{"formula": "GaAlInBP4", "sg": "Pm", "xc": "DFT-PBEsol", "energy relative to the composition-weighted average of GaAl2BP4 and GaIn2BP4 in their Amm2 forms [meV per atom]": 11.20}